First-principles data

DFT-r2SCAN predicts that Nb6MoW5 in Imm2 has an average distance from Mo to its 8 nearest neighbors of 2.788 angstrom.